1. GeS3Sr2 (C2/c, no. 15): LDA volume 24.0 Å³/atom